Calculations on KLiHfCl₆ [P-31c, no. 163] with r²SCAN+rVV10 yield a density of states effective mass for electrons of 17 m_e, an effective density of states in the conduction band at 300 K of 1.8e+21 cm⁻³, a CB1–CB2 separation of 0.00 eV, a mh of 15 m_e, a valence-band density-of-states effective mass of 24 m_e and a valence-band effective DOS at 300 K of 3e+21 cm⁻³.